a-SiO₂ with a surface OH coverage of 4.1 per nm², reaction OH* + AcOH → OAc* + H2O (AcOH = acetic acid), 10 Pa gas pressure, 1.45 nm² cell
functional: transition-state theory on optB88-vdW//r²SCAN+rVV10
remark: not checked against measurements; one patch of a glass that a learned potential made; the slab has a lower form
k_B T² d ln k_des/dT for the gaseous product at 250 °C: 0.49 eV
log10 of the desorption rate constant of the gaseous product in s⁻¹ at 250 °C: 10.8

amorphous In-Ga-Zn-O (In:Ga:Zn = 2:1:1), O atom (bonded to 2 In and 1 Ga at 1.84 to 2.16 Å), undefected host, quenched structure no. 2
functional: HSE06 on r²SCAN geometries
remark: such values missed their lab check; a learned potential made the glass
¹⁷O quadrupole coupling C_Q (eQV_zz/h): 5.37 MHz

gas-phase dissociative ionization e⁻ + (SiMe2OMe)2O → CH3Si(O)(CH3)OCH3 + SiMe2(OMe)⁺ + 2 e⁻, parent molecule: 1,3-dimethoxytetramethyldisiloxane
functional: ωB97M-V//ωB97X-D3(BJ)
remark: not checked against measurements
minimum energy thermochemically required for the reaction at 0 K: 11.94 eV

amorphous InGaZnO4 with 6.9 OH per nm², tetrakis(dimethylamido)hafnium adsorbed on a full inhibitor layer of (dimethylamino)trimethylsilane (bound by SiMe3(NMe2) + H* → SiC3H9* + C2H7N; 3.4 per nm²), less one molecule per cell,, 1.16 nm² cell
functional: HSE06-D3(BJ)//r²SCAN+rVV10
remark: not checked against measurements; one patch of a glass that a learned potential made; the slab has a lower form
molecular adsorption energy (negative if bound): -0.88 eV

I in place of one Co atom in the top plane of the ferromagnetic Co(0001) surface, I displaced from the lattice site after relaxation
functional: RPBE on rescaled rev-vdW-DF2 geometries
remark: the same calculation in rev-vdW-DF2 missed its lab check on pure metals
E_sub (I from HI(g) − ½ H₂(g), Co to FM bulk Co): -0.64 eV
segregation energy E_seg with respect to the same type of site at a depth of 4.0 Å (negative if this site is favoured): -4.02 eV

trisilylamine adsorbed on bare monoclinic HfO2(-111), coverage 0.76 per nm², reacted: split into SiH3 (on O) and Si2NH6 (on Hf), 1 Si-N bond opened
functional: RPBE-D3//r²SCAN+rVV10
remark: not checked against measurements; other products may be lower
energy of reactive adsorption from the gas phase, negative for exothermic adsorption: -2.15 eV

pre-abstraction complex for Al(CH₃)₂Cl + SiCl₃ → Al(CH₃)₂ + SiCl₄ (gas phase), multiplicity = 2
functional: PBE0-D3(BJ)//ωB97X-D3(BJ)
remark: not checked against measurements
relative enthalpy at 298 K (vs. separated reactants): -36.9 kJ/mol

Zr(NEtMe)4 adsorbed on hydroxylated α-Al2O3(0001), with 15.3 bridging OH per nm², undissociated, 0.73 molecules/nm²
functional: RPBE-D3//r²SCAN+rVV10
remark: not checked against measurements
adsorbate binding energy E_b (more negative = stronger binding): -1.32 eV

wurtzite aluminium nitride, point defect Oᵢ, defect charge +1, spin moment 1 μ_B, 1×10²⁰ defects per cm³, phonon-electron scattering not included
functional: PBEsol (partly with r²SCAN force constants) + T-matrix and Boltzmann transport
remark: the same calculation in r2SCAN missed its lab check on dopants that give free carriers; the defect's scattering is probably a little low; leaves out scattering by the defect's spin or reorientation
κ_lat perpendicular to c at 300 K: 160 W/(m K)
c-axis lattice thermal conductivity κ_L at 300 K: 149 W/(m K)

gas-phase reaction Sn(vinyl)4 → SnH(vinyl)3 + C2H2
functional: PBE0-D3(BJ)
magnitude of the imaginary vibrational frequency at the first-order saddle point: 442 cm⁻¹
r‡(C···H), breaking: 1.291 Å
r‡(Sn···C), breaking: 3.172 Å
d_TS(Sn-H), forming bond: 1.903 Å

bare, distorted (100) surface of cubic TaN, F atom (bonded to Ta of the surface; F-surface Ta 1.91 Å; one of 3 alike) of reacted hexafluorobutadiene (split into C4F2 (on N and Ta) and 4 × F (on Ta)), surface coverage 0.65 nm⁻²
functional: r²SCAN ΔSCF on r²SCAN+rVV10 geometries
remark: not checked against measurements; the thin slab distorts; the surface is metastable, as it has a lower form; the slab is probably too thin, so it may be 0.4 eV off; other products may be lower
F 1s core-electron binding energy (CEBE) shift vs. isolated C₄F₆ (F attached to C, 1.31 Å from the adjacent heavy atom), with the work function of the surface without adsorbate added: -7.33 eV
initial-state part of the F 1s shift (relative to F bonded to C in gaseous C4F6, 1.31 Å from its heavy neighbour, after adding the adsorbate-free surface's work function): -4.11 eV
final-state (screening) part of the F 1s shift (relative to F bonded to C in gaseous C4F6, 1.31 Å from its heavy neighbour, after adding the adsorbate-free surface's work function): -3.22 eV

Ge_2O≡Ge dangling bond near the Ge(001)/GeO₂ interface, 0.9 Å into the Ge from interface 1, total charge 0, reaction: Ge-H + H2O → Ge-OH + H2
functional: HSE06
remark: one path at one site in one model; an end point may not be fully relaxed; more than one step, with one saddle converged; the path dips below its start; not checked against measurements
forward energy barrier: 0.99 eV

Si₀.₂₅Ge₀.₇₅(001)-2×1 with co-adsorbed H on surrounding sites, reaction SiHCl3(g) → SiHCl2* + Cl* (dissociative adsorption) at the two atoms of one dimer (bare Si and bare Si), in-plane supercell area 2.51 nm²
functional: HSE06-D3(BJ)//r²SCAN+rVV10 with a ωB97M-V cluster correction
remark: r2SCAN+rVV10 missed its lab check on barriers; one random arrangement of the alloy
activation energy from the adsorbed state: 0.25 eV
E_TS relative to separated reactants: -0.27 eV
reverse activation energy: 2.24 eV
overall energy barrier (largest rise from any state to a later one): 0.25 eV

pristine Ir(111), Cl atom (in Cl4Ta; bonded to Ta, and to Ir of the surface; one of 3 alike) of the adsorbed product of the step TaCl5 → TaCl4* + Cl*, surface coverage 0.98 nm⁻²
functional: r²SCAN ΔSCF on r²SCAN+rVV10 geometries
remark: its lab check passed, but had no case like this; the product may have lower forms
Cl 2p3/2 BE (vs. E_F, one-point calibration to experiment): 198.68 eV

pristine Ru(0001), Al atom (bonded to 3 C, and to 3 Ru of the surface) of intact adsorbed AlEt3, surface coverage 0.99 nm⁻²
functional: RPBE ΔSCF on r²SCAN+rVV10 geometries
remark: its lab check passed, but had no case like this; partly dissociated, with a bond stretched by over 18%; its calibration, in a metal, may not carry over
Al 2p3/2 BE (vs. E_F, one-point calibration to experiment): 72.73 eV

Mo (Im-3m), in tension along [211], other stresses relaxed
functional: r2SCAN
remark: not checked against measurements
critical engineering strain ε_c at peak tensile stress: 20 %

Y (yttrium) (P6₃/mmc, no. 194), slip by 1/3[-1-123] on the (11-22) plane
functional: RPBE on r²SCAN geometries
remark: not checked against measurements
γ_usf with in-plane atomic positions held fixed and relaxation along the plane normal: 665 mJ/m²

gaseous TeH⁺, triplet, cation of: tellurium monohydride
functional: ωB97M-V//ωB97X-D3(BJ)
remark: the singlet is spin-contaminated, so the true gap is probably about twice this
electronic energy difference (singlet minus triplet): 0.34 eV

4H-carborundum, N_C–F_C complex, 4H polytype, charge -1, spin 1/2, on the hexagonal site of C and the quasi-cubic site of C, about C1 symmetry, nucleus: N with 3 Si at 1.73 to 1.80 Å, part of the defect, 3.96 Å from the atom with the most spin
functional: PBEsol on HSE06 geometries
¹⁴N isotropic hyperfine coupling constant: -0.07 MHz
nitrogen-14 anisotropic hyperfine parameter (A∥ − a)/2: 0.10 MHz
¹⁴N quadrupole coupling constant e²qQ/h: -2.84 MHz
atomic spin population (Voronoi partitioning): 0.001 electrons

reaction of the SiGe model cluster Ge(SiH₃)(OH)₂-SiH₃ with OH⁻ and N(CH₃)₄⁺ in water that breaks the Ge–Si bond, associative route in 1 M pre-associated etchant with 3 extra explicit solvent waters
functional: ωB97M-V/C-PCM//B3LYP-D4
remark: this method missed its lab check
ΔG of the product complex vs. separated reactants (25 °C): -26.8 kJ/mol

orthorhombic Hf₀.₅Zr₀.₅O₂(100) film on an amorphous Al₂O₃ substrate, Al atom (bonded to 5 O at 1.80 to 1.93 Å; 0.8 Å into the amorphous Al2O3 from the interface) in a stack
functional: HSE06
remark: one small model of the interface; the alloy is an ordered stand-in
ground-state intrinsic atomic orbital (IAO) charge on the aluminum atom: 1.26 e

interstitial hydrogen near the SiO₂-on-Si₀.₇₅Ge₀.₂₅(110) interface, Si₀.₇₅Ge₀.₂₅ strained to Si, 0.6 Å into the Si0.75Ge0.25 from interface 2, bonded to 1 O at charge +1, bonded to 1 Si at charge -1
functional: TASK
remark: one site in one model; its depth differs with its charge; the same calculation in HSE06 missed its lab check
E(+1/-1) − E_V, with E_V of Si₀.₇₅Ge₀.₂₅: 0.21 eV

a 4-layer stack of BN in Ab Ca Bc Cb stacking, sites lettered from the bottom, anions in capitals
functional: rev-vdW-DF2
remark: not checked against measurements
lattice const. (fixed to the 1L value): 2.509 Å
interlayer binding energy E_b per interface: 21.10 meV Å⁻²
Δφ (electrostatic potential in vacuum, above minus below): -278.9 mV
out-of-plane dipole moment per unit area P_2D (positive upward): -2.469 pC/m

H-terminated Si(100)-(2×1), one H per dimer atom, etch step (*Ge)(*Si)(*SiH)SiH + F2(g) → (*Si)(*SiH)SiHF + *GeF (F2 breaking the Si-Ge back bond; Ge in place of one of the site's Si neighbours), 1.18 nm² slab cell
functional: ωB97M-V//r²SCAN+rVV10
remark: not checked against measurements
ΔE_rxn (separated reactants → product): -6.31 eV

the aqueous reaction SiF(NH2)2(NHSiH3) + H2O → SiH3(NH2) + SiF(OH)(NH2)2, undissociated molecules at 1 mol/L in pure water, no explicit solvent
functional: PBE0-D3(BJ)/SMD//B3LYP-D4
remark: checked against only a few measurements
Gibbs free energy change for the reaction at 25 °C: -36.4 kJ/mol

transition state of the gas-phase ligand exchange Co(CH2CHCH2)(CO)3 + SiH3N(CH3)2 → Co(N(CH3)2)(CO)3 + SiH3CH2CHCH2, singlet-state reaction
functional: ωB97X-D3(BJ)
Si···C separation in the nascent bond: 2.16 Å
forming-bond Si-C Mayer BO: 0.64

the gas-phase dissociation AlH2(NHtBu) → AlH2 + NHtBu
functional: r²SCAN-D4//ωB97X-D3(BJ)
remark: not checked against measurements
D_0: 4.10 eV

amorphous InZnO_x (In/Zn = 5/1), In atom (bonded to 6 O at 2.04 to 2.42 Å), undefected host, quenched structure no. 1
functional: HSE06 on r²SCAN geometries
remark: such values missed their lab check, which had only other elements; a learned potential made the glass
C_Q(¹¹⁵In): 265 MHz

vacuum-separated ZrO₂ (101) slab containing 6 cation planes and constructed from the tetragonal structure (space group P42/nmc), indexed on a 3.6 × 3.6 × 5.2 Å cell, bare, doped with 1 Ge for Zr per 45 Å² cell, dopants in the middle layers
functional: r²SCAN+rVV10
remark: not checked against measurements; the k-mesh can miss a band edge
ionization potential (IP) at the face with the higher vacuum level: 7.17 eV
ionization potential (IP) at the face with the lower vacuum level: 7.14 eV
χ (face with higher E_vac): 2.87 eV
electron affinity (E_vac − E_C), lower-E_vac surface: 2.84 eV
calculated bandgap (counting any surface states): 4.29 eV

a Si dangling bond (backed by two N and one O) near the interface of Si2N2O on Si(001), 3.5 Å into the amorphous Si2N2O from interface 1, total charge 0, reaction: Si• + HCl → Si-Cl + H
functional: r2SCAN
remark: one path at one site in one model; an end point may not be fully relaxed; more than one step, with one saddle converged; not checked against measurements
E_TS relative to neutral DB + HCl(g): 1.30 eV

HF on the bare Y₂O₃(111) surface, bixbyite structure, coverage 0.52 per nm², reacted: split into F (on Y) and H (on O), 1 F-H bond opened
functional: r²SCAN+rVV10
adsorbate Bader charge (all original atoms): -0.29 e
vacuum level shift upon adsorption: -0.14 eV

gas-phase reaction Ni(tmeda)Cl2 → Ni(CH3N(CH2)CH2CH2N(CH3)CH3)Cl + HCl, tmeda: tetramethylethylenediamine
functional: PBE0-D3(BJ)
remark: a bond opens before this saddle, over an unknown barrier
ν‡ (magnitude of the imaginary frequency): 219 cm⁻¹
d(C–H) at the transition state for the bond being cleaved: 1.618 Å
d(Ni–Cl) at the transition state for the bond being cleaved: 3.282 Å
d_TS(Cl-H), forming bond: 1.451 Å